r2SCAN+rVV10 gives La4GaBiO [Cmcm] a spin contribution to the total magnetic moment with SOC of 1.38 μB per formula unit.

DFT-r2SCAN predicts that CsNa(BF4)2 [R-3] has a hull distance of 5 meV atom⁻¹, an atomisation energy per atom of 4.98 eV/atom and a density of 2.99 g/cm³.